First-principles data

substrate-free HfO2 film with a thickness of 5 cation layers, cut parallel to the (110) plane of the polar Pca21 crystal, c as the polar axis, unpassivated
functional: LDA on r2SCAN+rVV10 geometries
remark: not checked against measurements
surface formation energy (mean of both faces): 2.02 J m⁻²
relative energy ΔE referenced to monoclinic P21/c bulk: 970.4 meV per cation
parent-crystal ΔE vs. bulk monoclinic (P21/c): 48.6 meV per cation
abs. face-to-face vacuum-level offset: 0.10 eV

ZrSi2 in Cmcm, (001) surface, axes: 3.7 × 14.8 × 3.7 Å
functional: optB88-vdW//rev-vdW-DF2
remark: not checked against measurements
surface formation energy: 1.55 J m⁻²

slab model of the monoclinic Hf0.5Zr0.5O2 (010) surface (P21/c, free-standing, 6 cation layers), alternate-plane Hf/Zr ordering, 1 O_ads (peroxo) per 27 Å² on each side
functional: r2SCAN+rVV10
remark: not checked against measurements
surface formation energy (mean of both faces, relative to the crystal and free O2 at 0 K): 1.58 J m⁻²
relative energy ΔE taking the bulk m-phase (P21/c) and isolated O2 at 0 K as zero: 437.6 meV per cation
energy of the peroxide-bearing film minus that of the bare film and the O2 consumed, per added O: -0.173 eV
abs. face-to-face vacuum-level offset: 0.01 eV
change in ionization potential relative to the bare film (from the bulk VBM, averaged over both surfaces): -0.04 eV

VSi2 in P6222, (10-12) surface, outer planes as cut: VSi/V/VSi/Si at depths of 0.0/0.4/0.8/1.2 Å
functional: optB88-vdW//rev-vdW-DF2
remark: not checked against measurements
surface formation energy (at mid-range chemical potentials): 2.82 J m⁻²

ruthenium monosilicide in Pm-3m, (100) facet, outer planes as cut: Ru/Si/Ru/Si at depths of 0.0/1.5/2.9/4.4 Å
functional: optB88-vdW//rev-vdW-DF2
remark: not checked against measurements
surface formation energy (at mid-range chemical potentials): 2.85 J m⁻²

unsupported (11-20) slab of corundum-type α-Al2O3 (space group R-3c) containing 10 cation layers, indices in the a, b, c = 4.8, 4.8, 13.0 Å setting, adsorbate-free
functional: PBEsol on r2SCAN+rVV10 geometries
remark: not checked against measurements
surface formation energy (mean of both faces): 2.16 J m⁻²
energy relative to the bulk α (corundum, R-3c) phase: 239.4 meV per cation
abs. face-to-face vacuum-level offset: 0.00 eV

slab model of the monoclinic ZrO2 (-111) surface (P21/c, free-standing, 8 cation layers), surface loading of 4 H2O for every 44 Å² of each face
functional: LDA on r2SCAN+rVV10 geometries
remark: the same calculation in r2SCAN+rVV10 missed its lab check
surface formation energy (mean of both faces, relative to the crystal and free H2O at 0 K): -0.81 J m⁻²
binding energy per adsorbed H2O relative to the pristine film (negative for favorable binding): -1.455 eV

nickel monosilicide in Pnma, (111) facet, outer planes as cut: Ni/Ni/Si/Ni at depths of 0.0/0.3/1.0/1.2 Å, axes: 5.2 × 3.4 × 5.6 Å
functional: rev-vdW-DF2
remark: not checked against measurements
surface formation energy (at mid-range chemical potentials): 2.16 J m⁻²
surface formation energy (Si-poor limit): 2.08 J m⁻²
surface formation energy (Si-rich limit): 2.23 J m⁻²

8-cation-layer unsupported (100) slab of anatase TiO2 (space group I41/amd), (2×1) surface cell of 72 Å², 7 H2O adsorbed per side
functional: r2SCAN on r2SCAN+rVV10 geometries
remark: the same calculation in r2SCAN+rVV10 missed its lab check
surface formation energy (mean of both faces, relative to the crystal and free H2O at 0 K): -0.55 J m⁻²
binding energy per adsorbed H2O relative to the pristine film (negative for favorable binding): -0.856 eV

free-standing (0001) film of 4 cation layers cut from layered hexagonal (P63/mmc) ZnO, indices in the a, b, c = 3.4, 3.4, 4.4 Å setting, adsorbate-free
functional: one-shot HSE06 on r2SCAN+rVV10 orbitals and geometries
remark: not checked against measurements
surface formation energy (mean of both faces): 0.38 J m⁻²
E_rel (ref. bulk WZ, P63mc): 249.1 meV per cation
energy of the crystal that it was cut from relative to the bulk wurtzite (P63mc) phase: 130.2 meV per cation

free-standing β-Ga2O3 (001) slab (C2/m phase) with 6 cation layers, indexed on a 12.2 × 3.0 × 5.8 Å cell, 2×1 cell, with 2 × (O replaced by NH) on each face per 37 Å² cell
functional: one-shot HSE06 on r2SCAN+rVV10 orbitals and geometries
remark: not checked against measurements
surface formation energy (mean of both faces, relative to the crystal and free NH3 and H2O at 0 K): 1.68 J m⁻²
energy relative to the bulk β (C2/m) phase and free NH3 and H2O at 0 K: 324.6 meV per cation
surface functionalization energy per O replaced by NH (from the bare film, reactant NH3, byproduct H2O, negative if downhill): 0.265 eV

free-standing (100)-cut membrane of rutile-structured SnO2 (P42/mnm) comprising 10 cationic layers, nothing adsorbed on either face
functional: LDA on r2SCAN+rVV10 geometries
remark: not checked against measurements
surface formation energy (mean of both faces): 1.54 J m⁻²
energy relative to bulk rutile (P42/mnm): 291.4 meV per cation
abs. face-to-face vacuum-level offset: 0.01 eV